Calculated properties

According to DFT-PBEsol, InGaAlP3 (P3m1) has an elastic stiffness coefficient c13 of 39.33 GPa, an elastic stiffness coefficient c33 of 165.6 GPa, an elastic stiffness coefficient c44 of 32.81 GPa, a Poisson's ratio (Voigt–Reuss–Hill average) of 0.277, an empirical Vickers hardness estimate of 6.163 GPa and a speed of sound (longitudinal, polycrystalline) of 5.867 km s⁻¹. At the DFT (LDA) level, Pb₂CaSrO₆ (Imm2) shows a me* of 0.39 m0. According to CHGNet 0.3.0 (machine-learned potential), thorium dodecaboride (ThB₁₂) (Fm3̄m) (biaxially strained by +1.2% in the (111) plane) has an elastic strain energy of 1.694 meV atom⁻¹ and a mean in-plane stress σ∥ (positive = tensile) of 3.231 GPa. At the MS2 level, AlGaAs₂ (P3m1) (at p = 1.5 GPa) shows a me* of 0.13 m0.